| Compound | Space group | Method | Result |
|---|---|---|---|
| CaZrCo4P4 | P4/mmm | r2SCAN | product of resistivity and electron mean free path along the least favourable axis 22.0 ×10⁻¹⁶ Ω m²; degree of transport spin polarisation 38 % |
| Sc4Pd2InGa | R-3m | r2SCAN | product of resistivity and electron mean free path along the least favourable axis 12.0 ×10⁻¹⁶ Ω m² |
| SrAu3Ga2 | C2/m | r2SCAN | product of resistivity and electron mean free path along the least favourable axis 32.3 ×10⁻¹⁶ Ω m² |
| Hf2Ag3In2 | C2/m | r2SCAN | product of resistivity and electron mean free path along the least favourable axis 21.8 ×10⁻¹⁶ Ω m² |
| YScPd6 | P4/mmm | r2SCAN | product of resistivity and electron mean free path along the least favourable axis 15.2 ×10⁻¹⁶ Ω m² |
| BaCu2Al3 | Cmcm | r2SCAN | product of resistivity and electron mean free path along the least favourable axis 70.9 ×10⁻¹⁶ Ω m² |
| Ca8PdSn2 | C2/m | r2SCAN | product of resistivity and electron mean free path along the least favourable axis 84.2 ×10⁻¹⁶ Ω m² |
| BaPtCd2 | Cmcm | r2SCAN | product of resistivity and electron mean free path along the least favourable axis 34.8 ×10⁻¹⁶ Ω m² |